MACE-MPA-0 (machine-learned potential) predicts that RbSeTl in R3m has a Hill-averaged shear modulus GH of 7.42 GPa, a polycrystalline Young's modulus (Hill) of 18.95 GPa, an elastic stiffness coefficient c11 of 21.59 GPa, an elastic stiffness coefficient c12 of 6.85 GPa, an elastic stiffness coefficient c13 of 11.69 GPa and an elastic stiffness coefficient c33 of 25.85 GPa.
SevenNet-l3i5 (machine-learned potential) predicts that CsF3Ta in Pm-3m has a Hill-averaged shear modulus GH of 21.98 GPa, a polycrystalline Young's modulus (Hill) of 60.11 GPa, an elastic stiffness coefficient c11 of 166.9 GPa, an elastic stiffness coefficient c12 of 29.63 GPa, an elastic stiffness coefficient c44 of 7.68 GPa and a frequency of the highest optical mode at Γ in the computed cell of 433.2 1/cm.
PET-OMat-S (machine-learned potential) predicts that AlCaFe3Zn in P2/m has a Hill-averaged shear modulus GH of 51.80 GPa, a polycrystalline Young's modulus (Hill) of 127.6 GPa, a Poisson's ratio from the Hill-averaged bulk and shear moduli of 0.232, a speed of sound (longitudinal, polycrystalline) of 5.327 km s⁻¹, a polycrystalline transverse sound velocity of 3.147 km s⁻¹ and a θD from elastic constants of 413.0 K.
PET-OMAD-S (machine-learned potential) gives YScB4 in Pmmm (1 + 1 superlattice) a Hill-averaged shear modulus GH of 156.3 GPa, a polycrystalline Young's modulus (Hill) of 356.3 GPa, a Poisson's ratio from the Hill-averaged bulk and shear moduli of 0.140, a speed of sound (longitudinal, polycrystalline) of 9.097 km s⁻¹, a polycrystalline transverse sound velocity of 5.886 km s⁻¹ and a θD from elastic constants of 868.2 K.